Calculations on the reaction BH3(g) → BH2* + H* (dissociative adsorption) at the two atoms of one dimer (bare Si and bare Si) on clean Si$_{0.5}$Ge$_{0.5}$(001)-(2×1) (in-plane supercell area 2.46 nm²) with r2SCAN+rVV10 (remark: this method missed its lab check on barriers; one random arrangement of the alloy) yield a barrier height referenced to the adsorbed state of 0.09 eV, an apparent barrier referenced to separated reactants of -2.07 eV and a reverse barrier height E$_b$,rev of 0.02 eV.
Calculations on the etch step (*O)3SiF + H2O(g) → (*O)2SiF(OH) + *OH (H2O breaking the Si-O back bond) on amorphous SiO2 with 4.1 OH per nm² (at a site where one Si atom starts bonded to F at 1.58, O at 1.60, O at 1.61, O at 1.64 Å, 1.45 nm² cell) with ωB97M-V//r2SCAN+rVV10 (remark: r2SCAN+rVV10 missed its lab check on barriers; a higher saddle may lie on the way; one patch of a glass that a learned potential made; one site of one small amorphous model; the reference surface relaxed to a lower form; the surface is metastable, as it has a lower form) yield an E(TS) − E(adsorbed state) of 1.37 eV, an energy of the TS referenced to the separated reactants of 0.74 eV and a transition-state energy relative to the final state, E$_{TS}$ − E$_{FS}$ of 2.05 eV.
With r2SCAN+rVV10, we obtain for the etch step (*N)2SiF2 + CHF3(g) → (*N)SiF3 + *N(CHF2) (CHF3 breaking the Si-N back bond; once the site has reacted with 1 HF) on amorphous Si$_3$N$_4$ surface bearing 4.3 fluorine atoms and 4.3 NH groups per square nanometer (attack on the 1.72 Å bond of the Si with pre-reaction bonds to F (1.58, 1.58 Å) and N (1.72, 1.74 Å), in a cell of 1.16 nm²) (remark: this method missed its lab check on barriers; its edge-sharing tetrahedra may be unusually reactive; one patch of a glass that a learned potential made; one site of one small amorphous model; the surface is metastable, as it has a lower form) an E$_{act}$ (adsorbed reactants → TS) of 3.00 eV, a ΔE‡ measured from the separated reactants of 2.59 eV, a back-reaction barrier of 3.38 eV and an overall activation barrier ΔE‡ (largest uphill difference between any state and a subsequent one) of 3.00 eV.
Calculations on the reaction SbH3(g) → SbH2* + H* (dissociative adsorption) at neighbouring atoms of two dimers in one row (bare Si and bare Si) on clean Si(001) 2×1 (in-plane supercell area 2.36 nm²) with HSE06-D3(BJ)//r2SCAN+rVV10 (remark: r2SCAN+rVV10 missed its lab check on barriers; a state with two lone dangling bonds may have a lower, spin-polarized form) yield a barrier height referenced to the adsorbed state of 0.09 eV, an apparent barrier referenced to separated reactants of -0.69 eV and a reverse barrier height E$_b$,rev of 1.92 eV.
Calculations on the etch step (*NH)(*O)SiF2 + HF(g) + HF(g) → (*O)SiF3···*NH2 + HF(g) (HF adding across the Si-N back bond, with a second HF as the proton's relay; once the site has reacted with 1 HF) on non-crystalline Si$_2$N$_2$O with functional groups at areal densities of 1.7 nm⁻² (NH$_2$), 3.4 nm⁻² (OH) and 3.4 nm⁻² (NH) (Si site with initial bond lengths Si–F 1.58 and 1.60 Å, Si–O 1.62 Å, Si–N 1.68 Å, 1.18 nm² cell) with RPBE//r2SCAN+rVV10 (remark: r2SCAN+rVV10 missed its lab check on barriers; a higher saddle may lie on the way; its edge-sharing tetrahedra may be unusually reactive; one patch of a glass that a learned potential made; one site of one small amorphous model; the surface is metastable, as it has a lower form) yield an E$_{act}$ (adsorbed reactants → TS) of 0.96 eV, a ΔE‡ measured from the separated reactants of 0.37 eV, a reverse barrier from the adsorbed products of 0.47 eV and an overall activation barrier including desorption (largest uphill energy difference from any state to a later one) of 0.96 eV.
Calculations on the ligand transfer F* + Hhfac → hfac* + HF, which hands hfac to a top Al atom (originally bonded to 5 F) on a-AlF$_3$ (1.39 nm² slab cell) with rev-vdW-DF2//r2SCAN+rVV10 (remark: r2SCAN+rVV10 missed its lab check on barriers; a higher saddle may lie on the way; a lower path may exist; one site of one small amorphous model; the barrier may be largely the molecule's release from another site) yield an E(TS) − E(adsorbed state) of 1.65 eV, an energy of the TS referenced to the separated reactants of 0.19 eV and a reverse barrier from the adsorbed products of 0.09 eV.
Calculations on the etch step (*Ge)GeF3 + H2O(g) → *GeH + GeF3(OH)(g) (H2O breaking the last Ge-Ge back bond; once the site has reacted with 2 HF) on H-Ge(100) surface (2×1, 1 H on each dimer atom) (A$_{cell}$ = 1.28 nm²) with RPBE//r2SCAN+rVV10 (remark: r2SCAN+rVV10 missed its lab check on barriers) yield an E$_{act}$ (adsorbed reactants → TS) of 2.35 eV and a ΔE‡ measured from the separated reactants of 2.37 eV.
With PBE0-D3(BJ) on r2SCAN+rVV10 geometries, we obtain for the reaction Zn-O + H2O → Zn-OH + H-O of one molecule with one Zn-O bond in InGaZnO$_4$ (amorphous) (at the bond giving the lowest saddle point located) (remark: barely checked against measurements; a learned potential made the glass; probably about 0.2 eV too low, to judge by coupled cluster on molecules; the search is unsure in glasses with a metal; the molecule may have easier ways to react; the attacked bond doesn't fully break; includes the molecule's move from another atom, where it may react more easily) an energy barrier relative to the most stable pre-reaction complex at the bond of 0.28 eV.